DFT results

LAK on r²SCAN geometries run on a-InGaZnO4 at a low density of 4.75 g/cm³, In atom (bonded to 5 O at 2.09 to 2.12 Å), defect-free, melt-quenched sample 8 (remark: such values missed their lab check, which had only other elements; a learned potential made the glass) finished: indium-115 quadrupolar coupling C_Q = 235 MHz